Formula, Symmetry, Theory, Result
RbGa₂Bi₂, "I4/mmm, no. 139", r2SCAN+rVV10, reflectance at 450 nm 43 %; reflectance at 550 nm 41 %; reflectance at 633 nm 43 %; reflectance at 650 nm 44 %
CaCu₈Zn₄, "I4/mmm, no. 139", r2SCAN, calcium 3d density of states at the Fermi energy per eV per calcium atom 0.45; copper 3d density of states at the Fermi energy per eV per copper atom 0.089; zinc 3d density of states at the Fermi energy per eV per zinc atom 0.009